Relaxed structures from a DFT study of N2 adsorbed on bare MgO(100)

They can include metastable forms and reference structures, such as a clean host or a free molecule. Learned potentials proposed many of the starting structures, and made any amorphous part.

A slab (Mg48N2O48), relaxed in r2SCAN+rVV10 with the first 32 atoms held:
98
Lattice="11.8655 0 0 0 11.8655 0 0 0 21" pbc="T T F"
O 1.464 1.476 5
O 4.431 1.476 5
O 7.397 1.476 5
O 10.364 1.476 5
Mg 2.948 2.96 5.04
Mg 5.915 2.96 5.04
Mg 8.881 2.96 5.04
Mg 11.847 2.96 5.04
O 1.464 4.442 5
O 4.431 4.442 5
O 7.397 4.442 5
O 10.364 4.442 5
Mg 2.948 5.926 5.04
Mg 5.915 5.926 5.04
Mg 8.881 5.926 5.04
Mg 11.847 5.926 5.04
O 1.464 7.408 5
O 4.431 7.408 5
O 7.397 7.408 5
O 10.364 7.408 5
Mg 2.948 8.892 5.04
Mg 5.915 8.892 5.04
Mg 8.881 8.892 5.04
Mg 11.847 8.892 5.04
O 1.464 10.375 5
O 4.431 10.375 5
O 7.397 10.375 5
O 10.364 10.375 5
Mg 2.948 11.859 5.04
Mg 5.915 11.859 5.04
Mg 8.881 11.859 5.04
Mg 11.847 11.859 5.04
Mg 1.464 1.476 7.12
Mg 4.431 1.476 7.119
Mg 7.398 1.476 7.12
Mg 10.364 1.476 7.12
O 2.948 2.959 7.12
O 5.914 2.959 7.12
O 8.881 2.959 7.12
O 11.847 2.959 7.121
Mg 1.464 4.442 7.12
Mg 4.431 4.442 7.119
Mg 7.398 4.442 7.12
Mg 10.364 4.442 7.12
O 2.947 5.925 7.12
O 5.914 5.925 7.12
O 8.881 5.925 7.12
O 11.847 5.925 7.12
Mg 1.465 7.408 7.119
Mg 4.433 7.411 7.123
Mg 7.396 7.411 7.123
Mg 10.364 7.408 7.12
O 2.947 8.892 7.12
O 5.914 8.892 7.128
O 8.881 8.892 7.12
O 11.847 8.892 7.12
Mg 1.465 10.376 7.119
Mg 4.433 10.373 7.123
Mg 7.396 10.373 7.123
Mg 10.364 10.376 7.119
O 2.947 11.859 7.12
O 5.914 11.859 7.12
O 8.881 11.859 7.12
O 11.847 11.859 7.12
O 1.464 1.476 9.241
O 4.431 1.477 9.241
O 7.397 1.477 9.241
O 10.364 1.476 9.241
Mg 2.948 2.959 9.2
Mg 5.914 2.959 9.2
Mg 8.88 2.959 9.2
Mg 11.847 2.959 9.201
O 1.464 4.442 9.241
O 4.431 4.441 9.241
O 7.397 4.441 9.241
O 10.364 4.442 9.242
Mg 2.947 5.925 9.199
Mg 5.914 5.924 9.196
Mg 8.881 5.925 9.199
Mg 11.847 5.926 9.2
O 1.464 7.409 9.241
O 4.426 7.404 9.242
O 7.403 7.404 9.242
O 10.365 7.409 9.241
Mg 2.946 8.892 9.196
Mg 5.914 8.892 9.238
Mg 8.882 8.892 9.196
Mg 11.847 8.892 9.2
O 1.464 10.375 9.241
O 4.426 10.38 9.241
O 7.403 10.38 9.241
O 10.365 10.375 9.241
Mg 2.947 11.859 9.199
Mg 5.914 11.86 9.196
Mg 8.881 11.859 9.199
Mg 11.847 11.858 9.2
N 5.913 8.883 11.651
N 5.911 8.872 12.743

A slab (Mg48N2O48), relaxed in r2SCAN+rVV10 with the first 32 atoms held:
98
Lattice="11.8655 0 0 0 11.8655 0 0 0 21" pbc="T T F"
O 1.464 1.476 5
O 4.431 1.476 5
O 7.397 1.476 5
O 10.364 1.476 5
Mg 2.948 2.96 5.04
Mg 5.915 2.96 5.04
Mg 8.881 2.96 5.04
Mg 11.847 2.96 5.04
O 1.464 4.442 5
O 4.431 4.442 5
O 7.397 4.442 5
O 10.364 4.442 5
Mg 2.948 5.926 5.04
Mg 5.915 5.926 5.04
Mg 8.881 5.926 5.04
Mg 11.847 5.926 5.04
O 1.464 7.408 5
O 4.431 7.408 5
O 7.397 7.408 5
O 10.364 7.408 5
Mg 2.948 8.892 5.04
Mg 5.915 8.892 5.04
Mg 8.881 8.892 5.04
Mg 11.847 8.892 5.04
O 1.464 10.375 5
O 4.431 10.375 5
O 7.397 10.375 5
O 10.364 10.375 5
Mg 2.948 11.859 5.04
Mg 5.915 11.859 5.04
Mg 8.881 11.859 5.04
Mg 11.847 11.859 5.04
Mg 1.464 1.476 7.119
Mg 4.431 1.476 7.119
Mg 7.397 1.476 7.12
Mg 10.364 1.476 7.12
O 2.948 2.959 7.12
O 5.915 2.959 7.12
O 8.881 2.959 7.12
O 11.847 2.959 7.12
Mg 1.464 4.442 7.119
Mg 4.431 4.442 7.119
Mg 7.397 4.442 7.12
Mg 10.364 4.442 7.12
O 2.948 5.925 7.12
O 5.915 5.925 7.12
O 8.881 5.925 7.12
O 11.846 5.925 7.12
Mg 1.467 7.411 7.123
Mg 4.429 7.411 7.123
Mg 7.397 7.408 7.12
Mg 10.364 7.408 7.12
O 2.948 8.892 7.128
O 5.915 8.892 7.12
O 8.881 8.892 7.12
O 11.846 8.892 7.12
Mg 1.467 10.373 7.123
Mg 4.429 10.373 7.123
Mg 7.397 10.376 7.119
Mg 10.364 10.376 7.119
O 2.948 11.859 7.12
O 5.915 11.859 7.12
O 8.881 11.859 7.12
O 11.846 11.859 7.12
O 1.465 1.477 9.241
O 4.431 1.477 9.241
O 7.398 1.476 9.241
O 10.364 1.476 9.241
Mg 2.948 2.959 9.2
Mg 5.914 2.959 9.2
Mg 8.881 2.959 9.2
Mg 11.847 2.959 9.2
O 1.465 4.441 9.241
O 4.431 4.441 9.241
O 7.398 4.442 9.241
O 10.364 4.442 9.241
Mg 2.948 5.924 9.196
Mg 5.915 5.925 9.199
Mg 8.881 5.926 9.2
Mg 11.847 5.925 9.199
O 1.46 7.403 9.241
O 4.436 7.403 9.241
O 7.399 7.409 9.241
O 10.363 7.409 9.241
Mg 2.948 8.892 9.237
Mg 5.916 8.892 9.196
Mg 8.881 8.892 9.2
Mg 11.845 8.892 9.196
O 1.46 10.38 9.241
O 4.436 10.38 9.241
O 7.399 10.375 9.241
O 10.363 10.375 9.241
Mg 2.948 11.86 9.196
Mg 5.915 11.859 9.199
Mg 8.881 11.858 9.2
Mg 11.847 11.859 9.199
N 2.95 8.863 11.65
N 2.951 8.827 12.742

A slab (Mg48N2O48), relaxed in r2SCAN+rVV10 with the first 32 atoms held:
98
Lattice="11.8655 0 0 0 11.8655 0 0 0 21" pbc="T T F"
O 1.464 1.476 5
O 4.431 1.476 5
O 7.397 1.476 5
O 10.364 1.476 5
Mg 2.948 2.96 5.04
Mg 5.915 2.96 5.04
Mg 8.881 2.96 5.04
Mg 11.847 2.96 5.04
O 1.464 4.442 5
O 4.431 4.442 5
O 7.397 4.442 5
O 10.364 4.442 5
Mg 2.948 5.926 5.04
Mg 5.915 5.926 5.04
Mg 8.881 5.926 5.04
Mg 11.847 5.926 5.04
O 1.464 7.408 5
O 4.431 7.408 5
O 7.397 7.408 5
O 10.364 7.408 5
Mg 2.948 8.892 5.04
Mg 5.915 8.892 5.04
Mg 8.881 8.892 5.04
Mg 11.847 8.892 5.04
O 1.464 10.375 5
O 4.431 10.375 5
O 7.397 10.375 5
O 10.364 10.375 5
Mg 2.948 11.859 5.04
Mg 5.915 11.859 5.04
Mg 8.881 11.859 5.04
Mg 11.847 11.859 5.04
Mg 1.465 1.476 7.119
Mg 4.433 1.474 7.123
Mg 7.396 1.474 7.123
Mg 10.364 1.477 7.119
O 2.947 2.96 7.12
O 5.914 2.96 7.12
O 8.881 2.96 7.12
O 11.847 2.96 7.12
Mg 1.465 4.443 7.12
Mg 4.431 4.443 7.119
Mg 7.398 4.443 7.119
Mg 10.364 4.443 7.12
O 2.948 5.926 7.12
O 5.914 5.926 7.12
O 8.881 5.926 7.12
O 11.847 5.926 7.121
Mg 1.465 7.409 7.12
Mg 4.431 7.409 7.119
Mg 7.398 7.409 7.12
Mg 10.364 7.409 7.12
O 2.947 8.891 7.119
O 5.914 8.891 7.12
O 8.881 8.891 7.119
O 11.847 8.892 7.12
Mg 1.465 10.375 7.119
Mg 4.433 10.377 7.123
Mg 7.396 10.377 7.123
Mg 10.364 10.375 7.119
O 2.947 11.858 7.12
O 5.914 11.858 7.128
O 8.881 11.858 7.12
O 11.847 11.858 7.12
O 1.464 1.476 9.241
O 4.426 1.481 9.241
O 7.403 1.482 9.241
O 10.365 1.476 9.241
Mg 2.947 2.96 9.199
Mg 5.914 2.961 9.196
Mg 8.881 2.96 9.199
Mg 11.847 2.959 9.2
O 1.465 4.443 9.241
O 4.431 4.444 9.241
O 7.397 4.444 9.241
O 10.364 4.443 9.241
Mg 2.948 5.926 9.2
Mg 5.914 5.926 9.2
Mg 8.88 5.926 9.2
Mg 11.847 5.926 9.2
O 1.465 7.409 9.241
O 4.431 7.408 9.241
O 7.397 7.408 9.241
O 10.364 7.409 9.241
Mg 2.948 8.892 9.199
Mg 5.914 8.89 9.197
Mg 8.881 8.892 9.199
Mg 11.847 8.892 9.2
O 1.464 10.375 9.241
O 4.426 10.37 9.241
O 7.403 10.37 9.241
O 10.365 10.375 9.241
Mg 2.946 11.858 9.196
Mg 5.914 11.858 9.237
Mg 8.883 11.858 9.196
Mg 11.847 11.858 9.2
N 5.951 0.034 11.652
N 5.996 0.084 12.742

A slab (Mg48N2O48), relaxed in r2SCAN+rVV10 with the first 32 atoms held:
98
Lattice="11.8655 0 0 0 11.8655 0 0 0 21" pbc="T T F"
O 1.464 1.476 5
O 4.431 1.476 5
O 7.397 1.476 5
O 10.364 1.476 5
Mg 2.948 2.96 5.04
Mg 5.915 2.96 5.04
Mg 8.881 2.96 5.04
Mg 11.847 2.96 5.04
O 1.464 4.442 5
O 4.431 4.442 5
O 7.397 4.442 5
O 10.364 4.442 5
Mg 2.948 5.926 5.04
Mg 5.915 5.926 5.04
Mg 8.881 5.926 5.04
Mg 11.847 5.926 5.04
O 1.464 7.408 5
O 4.431 7.408 5
O 7.397 7.408 5
O 10.364 7.408 5
Mg 2.948 8.892 5.04
Mg 5.915 8.892 5.04
Mg 8.881 8.892 5.04
Mg 11.847 8.892 5.04
O 1.464 10.375 5
O 4.431 10.375 5
O 7.397 10.375 5
O 10.364 10.375 5
Mg 2.948 11.859 5.04
Mg 5.915 11.859 5.04
Mg 8.881 11.859 5.04
Mg 11.847 11.859 5.04
Mg 1.463 1.474 7.123
Mg 4.431 1.477 7.119
Mg 7.398 1.476 7.119
Mg 10.366 1.474 7.123
O 2.948 2.96 7.12
O 5.914 2.959 7.12
O 8.88 2.96 7.12
O 11.847 2.96 7.12
Mg 1.465 4.442 7.119
Mg 4.431 4.443 7.12
Mg 7.397 4.442 7.12
Mg 10.364 4.442 7.12
O 2.948 5.926 7.12
O 5.914 5.926 7.12
O 8.88 5.926 7.12
O 11.847 5.926 7.12
Mg 1.465 7.409 7.119
Mg 4.431 7.409 7.12
Mg 7.397 7.409 7.12
Mg 10.364 7.409 7.12
O 2.948 8.891 7.119
O 5.914 8.892 7.12
O 8.88 8.891 7.119
O 11.847 8.891 7.12
Mg 1.463 10.377 7.123
Mg 4.431 10.375 7.119
Mg 7.398 10.375 7.119
Mg 10.366 10.377 7.123
O 2.949 11.858 7.12
O 5.914 11.858 7.12
O 8.88 11.858 7.12
O 11.847 11.858 7.128
O 1.47 1.481 9.241
O 4.432 1.476 9.241
O 7.397 1.476 9.241
O 10.359 1.481 9.242
Mg 2.949 2.96 9.199
Mg 5.914 2.959 9.2
Mg 8.88 2.96 9.199
Mg 11.847 2.961 9.196
O 1.465 4.444 9.241
O 4.431 4.443 9.241
O 7.397 4.443 9.241
O 10.364 4.443 9.241
Mg 2.948 5.926 9.2
Mg 5.914 5.926 9.2
Mg 8.881 5.926 9.2
Mg 11.847 5.926 9.2
O 1.465 7.408 9.241
O 4.431 7.409 9.241
O 7.397 7.409 9.241
O 10.364 7.408 9.241
Mg 2.949 8.891 9.198
Mg 5.914 8.892 9.2
Mg 8.88 8.892 9.199
Mg 11.847 8.89 9.196
O 1.47 10.37 9.241
O 4.432 10.375 9.24
O 7.397 10.375 9.241
O 10.359 10.37 9.241
Mg 2.95 11.858 9.196
Mg 5.914 11.858 9.199
Mg 8.879 11.858 9.196
Mg 11.847 11.858 9.238
N 0.009 11.856 11.649
N 0.044 11.853 12.741
